DFT results

compound, space group, case, method, remark, electron-phonon resistivity at 300 K [uOhm cm]
NiSrGe3, No. 107, -, PBEsol, -, 18
Au4HfSc, No. 123, -, r2SCAN, -, 17
Zn2AgY3, No. 164, -, r2SCAN, -, 45
GaZnYMg, No. 216, on the lattice of MgYAuGa, PBEsol, doubtful, 18